Simulation summary

crystal; case; theory; remark; result
Ta adatom on free-standing 1H-WS2 monolayer with a W monovacancy; -; r2SCAN+rVV10; "not checked against measurements; the atom falls into the opening, which then holds it; leaving the opening costs more"; ΔE‡ for passage through the sheet, relative to the landing site 0.00 eV
glassy Ga2O3; "Ga atom (neighbours O at 1.80, 1.81, 1.85 and 1.85 Å; nearest metal Ga at 3.02 Å; 4.53 Å from the defect) at an O vacancy (charge +1; the missing O was bonded to 3 Ga; nearest metals Ga at 1.7 Å, Ga at 1.9 Å, Ga at 2.4 Å, Ga at 3.3 Å and Ga at 3.6 Å)"; HSE06 on r2SCAN geometries; "not checked against measurements; a learned potential made the glass; this method's Ga and In couplings were 30 to 70% too small in two measured radicals; the isotropic part lacks core polarization; this form is never the stable one in HSE06"; "⁶⁹Ga isotropic hyperfine coupling constant 66.9 MHz; smallest-magnitude principal component of the ⁶⁹Ga HFC tensor 63.7 MHz; ⁶⁹Ga hyperfine tensor eigenvalue of second-largest magnitude 64.0 MHz; ⁶⁹Ga hyperfine coupling Azz (largest-magnitude principal value) 73.0 MHz"